Calculated properties

Crystal, Symmetry, System, Theory, Remark, Conduction-band effective mass [m_0]
La2Cl3I3, "Amm2, no. 38", -, r2SCAN+D4, -, 1.34
orthorhombic NbPO5, Pnma, "+2% uniaxial strain along [100], other dimensions held", DFT (PBEsol), doubtful, 0.82
Ag2TaNbO6, "R3, no. 146", -, DFT (PBE), -, 0.61
MgCdZn2S4, P3m1, "+1.5% uniaxial strain along [11-20], other dimensions held", PBE+D3(BJ), -, 0.18